At the HSE06+D3 level, ordered Ga0.75Al0.25Sb (#215) shows a magnetic moment of 0.00 Bohr magnetons per atom.
At the HSEsol level, Mg16Sn16As15P16N (C2) shows a magnetic moment of 0.00 Bohr magnetons per atom.
At the r2SCAN meta-GGA level, ScFePd6 (#123) shows a magnetic moment of 0.55 Bohr magnetons per atom.
According to r2SCAN+U+rVV10, magnesium chromite (#227) has a magnetic moment of 0.00 Bohr magnetons per atom.
According to r2SCAN+U, BaV2(P2O7)2 (#2) (remark: the magnetic order is undecided) has a magnetic moment of 0.19 Bohr magnetons per atom.
At the r2SCAN meta-GGA level, GaSnO2 (#166) shows a magnetic moment of 0.00 Bohr magnetons per atom.
At the r2SCAN0 level, Sr24Hf5ZrO36 (#147) shows a magnetic moment of 0.00 Bohr magnetons per atom.
According to r2SCAN meta-GGA, Si3As4 (#121) has a magnetic moment of 0.00 Bohr magnetons per atom.
According to r2SCAN+rVV10, Sr2Ti2O5Cl2 (#139) has a magnetic moment of 0.00 Bohr magnetons per atom.
At the r2SCAN+rVV10 level, Ga2Te3 (R-3c) shows a magnetic moment of 0.00 Bohr magnetons per atom.
At the r2SCAN+rVV10 level, Ni2BiS (Fmm2) shows a magnetic moment of 0.00 Bohr magnetons per atom.
At the HSE06 hybrid DFT level, BaSrCaWO6 (#8) shows a magnetic moment of 0.00 Bohr magnetons per atom.